Calculated properties

We ran DFT-PBEsol on the surface step with line direction [010] on the (100) plane of cubic titanium nitride (TiN) in Fm$\bar{3}$m (unreconstructed, one layer high, from the vicinal (201) surface with terraces 4.2 Å wide, for the N atom with 5 neighbours within 2.53 Å) and found that its atomic shift from the bulk-truncated position perpendicular to the vicinal plane (positive toward the vacuum) is 0.02 Å and its average bond length change relative to bulk is -2.3 %.
We ran DFT-PBEsol on the surface step with line direction [1$\bar{1}$0] on the (110) plane of cubic Mo in Im$\bar{3}$m (unreconstructed, one layer high, from the vicinal (5 5 -2) surface with terraces 7.8 Å wide, for the Mo atom with 13 neighbours within 3.25 Å) and found that its atomic shift from the bulk-truncated position perpendicular to the vicinal plane (positive toward the vacuum) is 0.07 Å, its average bond length change relative to bulk is -0.9 % and its centroid of the occupied d-projected DOS with respect to E$_{F}$ is -2.70 eV.
When the open [11$\bar{2}$] step on the (111) surface of cubic Cu in Fm$\bar{3}$m (unreconstructed, one layer high, from the vicinal (354) surface with terraces 10.1 Å wide, for the Cu atom with 11 neighbours within 3.03 Å) is calculated with DFT-PBEsol, the atomic shift from the bulk-truncated position perpendicular to the vicinal plane (positive toward the vacuum) is 0.04 Å, the average bond length change relative to bulk is -0.1 % and the centroid of the occupied d-projected DOS with respect to E$_{F}$ is -2.81 eV.
We ran DFT-PBEsol on the step along [011] on the Al-ended (100) surface of NiAl in Pm-3m (unreconstructed, one layer high, from the vicinal (6 -1 1) surface with terraces 12.2 Å wide, third lowest-energy edge termination in PBEsol at midway chemical potentials, whose least coordinated atom is Al with 4 neighbours, with 1 more Al atom per period than the crystal and its terraces would have, for the Al atom with 11 neighbours within 2.98 Å) and found that its atomic shift from the bulk-truncated position perpendicular to the vicinal plane (positive toward the vacuum) is -0.04 Å and its average bond length change relative to bulk is -1.5 %.